Simulation summary

Task: estimate the hybrid DFT (HSE06) result for As on Ga's site in zinc-blende GaP (F-43m) (charge -1, spin 1/2, about C3v symmetry, nucleus: P with 4 Ga at 2.36 Å, 5.91 Å from the atom with the most spin, mean of 6 alike) (remark: the isotropic part lacks core polarization).
Answer: A_iso(³¹P) 21.8 MHz and dipolar ³¹P hyperfine coupling T (A∥ = A_iso + 2T) 1.41 MHz